Compound & Space group & Theory & Calculated band-gap energy [eV] \\
\hline
In2 P4 Sr3 & Pnnm & HSE06 & 1.34 \\